Q: What does RPBE//r2SCAN+rVV10 give for the reaction O-SiH(NMe2)2* + O3 → O-SiH(NMe2)(NMeCH2-OOOH)* (oxidant's insertion; following O-H* + SiH(NMe2)3 → O-SiH(NMe2)2* + HNMe2; the grafted Si is bonded to one O of the surface) on silanol-terminated SiO2(101) in the α-cristobalite structure, αOH = 4.9 OH/nm² (single silanols only) (in-plane supercell area 1.63 nm²) (remark: not checked against measurements; a higher saddle may lie on the way; one determinant describes ozone poorly; the saddle covers only a later part of the step; the saddle covers only part of the step; the saddle may be that of another motion)?
A: The ΔE‡_rev is 0.81 eV.

Q: What does r2SCAN+rVV10 give for the etch step (*N)2(*NH)Si(OH) + HF(g) + H2O(g) → (*N)(*NH)SiF(OH) + *NH + H2O(g) (HF breaking the Si-N back bond (to *N), with H2O as the proton's relay) on β-Si3N4(0001) with 6.0 × 10¹⁴ OH/cm² and 6.0 × 10¹⁴ NH/cm² (A_cell = 1.50 nm²) (remark: this method missed its lab check on barriers; a higher saddle may lie on the way; the saddle covers only a later part of the step; the saddle covers only part of the step; the surface is metastable, as it has a lower form)?
A: The reverse barrier from the adsorbed products is 0.69 eV.

Task: estimate the r2SCAN+rVV10 result for the reaction SiCl3* + H* → SiCl2* + HCl(g) (elimination from an adsorbed fragment; the group's Cl leaves with the other site's H) at two neighbouring atoms of a step's edge (Si-SiCl3 and Si-H) on Si(001)-(2×1) with SB steps lacking rebonded edge atoms and H passivation away from the reaction site (in-plane supercell area 4.73 nm²) (remark: not checked against measurements; a lower path may exist; the path's product lies well above the lowest).
Answer: reverse barrier from the adsorbed products 0.55 eV

Task: estimate the r2SCAN+rVV10 result for the etch step CCl4(g) → CCl3 (on 2 Al) + Cl (on 1 Al), where the CCl3 is held only through its Cl, with no bond from its C to the surface (CCl4 breaking its C-Cl bond) on uncovered AlN (10-10) crystal face (A_cell = 0.93 nm²) (remark: not checked against measurements; a far lower form of the product probably exists).
Answer: backward activation energy Ea,b 0.75 eV

Q: What does r2SCAN+rVV10 give for an interfacial Ge dangling bond (Si₂Ge back-bonds) at SiO2 on unstrained Si0.5Ge0.5(001) (0.5 Å into the Si0.5Ge0.5 from interface 2, total charge 0, reaction: Ge-H + HF → Ge-F + H2) (remark: one path at one site in one model; the products have a lower arrangement; not checked against measurements)?
A: The energy of the transition state relative to the final state is 1.04 eV and the reaction energy, ΔE is 0.42 eV.

Q: What does r2SCAN+rVV10 give for the etch step (*Si)SiCl3 → *SiCl + SiCl2(g) (SiCl2 leaving; once the site has reacted with 2 HCl) on Cl-terminated Si0.5Ge0.5(100)-(2×1) with one Cl per dimer atom (reacting Si with initial Si–Cl 2.04, 2.04, 2.04 Å and Si–Si 2.38 Å, 2.04 Å and 2.38 Å bonds cleaved, 1.22 nm² supercell) (remark: this method missed its lab check on barriers; includes the strain of a crowded layer; may include the relief of strain in an etched pit; one random arrangement of the alloy)?
A: The reverse barrier from the adsorbed products is 0.44 eV.

Task: estimate the r2SCAN+rVV10 result for the ligand transfer F* + SiHCl3 → Cl* + SiHFCl2, which hands Cl to a top Zn atom (originally bonded to 4 F and 1 O) on F-terminated wurtzite ZnO(10-10) with 11.9 F/nm² (1.34 nm² slab cell) (remark: this method missed its lab check on barriers; a higher saddle may lie on the way; the by-product is still bonded; the saddle covers only a later part of the step; the saddle covers only part of the step; the surface is metastable, as it has a lower form).
Answer: reverse barrier from the adsorbed products 0.17 eV

Q: What does DFT-r2SCAN give for a regular Si-O bond near the interface of HfO2/SiO2 on Si(110) (1.0 Å into the amorphous SiO2 from interface 1, the upper (110) face of Si against SiO2, total charge 0, reaction: among the atoms of Si-O + H2, a step that breaks H-H and forms O-H and Si-H) (remark: one path at one site in one model; a more direct path may be much lower; may include a change elsewhere in the stack; not checked against measurements)?
A: The energy of the transition state relative to the final state is 0.39 eV.

Task: estimate the DFT-r2SCAN result for a Si dangling bond backed by two O and one Si near the SiO2/Si(110) interface (1.4 Å into the amorphous SiO2 from interface 1, total charge 0, reaction: Si-F + H2O → Si-OH + HF) (remark: one path at one site in one model; a route with other bond changes is lower; the products have a lower arrangement; not checked against measurements).
Answer: energy of the transition state relative to the final state 0.73 eV

Q: What does ωB97M-V//r2SCAN+rVV10 give for the ligand transfer O* + SiF4 → O-SiF3* + F*, which hands F to a top In atom (originally bonded to 5 O) on pristine bixbyite In2O3(111) surface (1.78 nm² slab cell) (remark: not checked against measurements; a higher saddle may lie on the way; the ligand ends on another atom; the saddle covers only a later part of the step; the saddle covers only part of the step)?
A: The activation barrier in the reverse direction is 0.79 eV.

Task: estimate the r2SCAN+rVV10 result for the reaction MoO2Cl2 → MoO2Cl* + Cl* (dissociative adsorption) on bare Ge(100), with buckled dimers (p(2×2)) (in-plane supercell area 1.28 nm²) (remark: this method missed its lab check on barriers; its electronic state is in doubt).
Answer: ΔE‡_rev 0.52 eV

Q: What does LC-ωPBE give for the O_3≡Ge• center near the Ge(001)/nitrided GeO2 interface (5.1 Å into the amorphous GeO2 from interface 1, total charge 0, reaction: Ge• + HF → Ge-F + H) (remark: one path at one site in one model; the released atom ends up bonded, not free; an end point may not be fully relaxed; more than one step, with one saddle converged; the path dips below its end; not checked against measurements)?
A: The energy of the transition state relative to the final state is 1.87 eV.

Task: estimate the HISS result for an O vacancy near the interface of Al2O3 on Ge(001) (2.5 Å into the amorphous Al2O3 from interface 1, the upper (001) face of Ge against Al2O3, total charge +1, reaction: H in the O vacancy → the vacancy + H on a nearby anion) (remark: one path at one site in one model; an end point may not be fully relaxed; more than one step, with one saddle converged; the path dips below its end; not checked against measurements).
Answer: energy of the transition state relative to the final state 0.12 eV

Q: What does r2SCAN+rVV10 give for the reaction Sb(CH3)3(g) → Sb(CH3)2* + CH3* (dissociative adsorption) at two atoms of one trimer (bare As and bare As) on clean GaAs(111)B-2×2 (1.66 nm² cell) (remark: this method missed its lab check on barriers; a lower path may exist; other bonds change too)?
A: The ΔE‡_rev is 1.48 eV.

Q: What does r2SCAN+rVV10 give for the ligand transfer O* + NbCl5 → O-NbCl4* + Cl*, which hands Cl to a top Ga atom (originally bonded to 3 O) on bare β-Ga2O3(010) (1.37 nm² cell) (remark: not checked against measurements; a barrierless path may exist; a higher saddle may lie on the way; includes a rearrangement of the surface; the surface is metastable, as it has a lower form)?
A: The activation barrier in the reverse direction is 0.84 eV.

Task: estimate the RPBE//r2SCAN+rVV10 result for the ligand transfer O* + SF4 → O-SF3* + F*, which hands F to a top Co atom (originally bonded to 5 O) on bare CoO(100) (1.42 nm² cell) (remark: not checked against measurements; a higher saddle may lie on the way; includes a rearrangement of the surface).
Answer: activation barrier in the reverse direction 0.52 eV

Task: estimate the HSE06-D3(BJ)//r2SCAN+rVV10 result for the etch step *Ga + *AsH2 + HF(g) → *Ga-F + AsH3(g) (HF turning AsH2 into AsH3, with its F going to Ga; once the site has reacted with 2 HF) on bare In0.5Ga0.5As(110) (1.46 nm² cell) (remark: not checked against measurements; a higher saddle may lie on the way; the alloy is an ordered stand-in; the saddle covers only a later part of the step; the saddle covers only part of the step).
Answer: reverse barrier from the adsorbed products 0.10 eV